[r2SCAN meta-GGA] K₂Pd₃S₄ (space group Fddd, #70): energy above the convex hull = 0.0 meV/atom, cohesive energy (E_coh) = 3.71 eV per atom, ρ = 4.13 g cm⁻³
[r2SCAN meta-GGA] MgTaNbO₆ (space group P2₁2₁2, #18): static dielectric constant ε0 = 19.6
[r2SCAN meta-GGA] Zr₃O₃N₂ (space group Cmc2₁, #36), at T = 300 K: lattice thermal conductivity along the a axis = 11 W/(m·K), lattice thermal conductivity along [010] = 8.1 W/(m·K), κ_lat (c axis) = 11 W/(m·K)
[r2SCAN meta-GGA] Li4TiO4 (space group Cmcm): first-neighbor distance r(Ti–O) = 1.83 Å, first-neighbor distance r(Li–O) = 1.91 Å